Computed values

## Ba₂Rh intermetallic (space group P4₂/mnm), neutral native Ba interstitial (Baᵢ), supercell size: 24 atoms
DFT (PBEsol) results
density of states within about 0.4 eV of the Fermi level: 0.758 states/eV per atom

## PtAg₃ intermetallic (space group P-6m2), Mg dopant on an Ag site (Mg_Ag) (next to 12 Ag), 3.7% Mg-doped
HISS results
remark: doubtful
density of states within about 0.4 eV of the Fermi level: 0.239 states/eV per atom

## Ta3Nb4Mn (space group P4/mmm), (110) surface, 9.1 Å film
HSE06 hybrid DFT results
calculated band gap: 0.00 eV

## HfSSe₃Sn, neutral Se vacancy (V_Se) (site 2 of 3) in a sheet, 24-atom supercell, referenced to the pure elements
DFT (PBEsol) results
formation energy: 0.91 eV

## Pt₃Ni₂Au intermetallic (space group P4/mmm)
v2-sregTM results
magnetic moment: 0.43 μB/atom

## scandium aluminum tungsten oxide (Sc₃Al₃WO₁₂) (space group R3), neutral native O interstitial (Oᵢ), 38-atom supercell, referenced to the pure elements
HSE06 hybrid DFT results
remark: doubtful: it includes the strain energy of another functional's geometry
formation energy: 3.46 eV

## ZrNbO4 (space group C2/m), neutral Zr vacancy, 36-atom cell, from the pure elements
r2SCAN+D3(BJ)-ATM+SOC results
remark: doubtful: it includes the strain energy of another functional's geometry
formation energy: 3.71 eV

## lithium scandium ruthenium oxide (LiSc₂RuO₆) (space group P2₁/c), Zr dopant on a Sc site (Zr_Sc), 1-in-8 replacement
r2SCAN+D3(BJ) results
remark: not the ground state
net spin moment of the cell: 11 μB
largest spin moment on one atom: 1.726 μB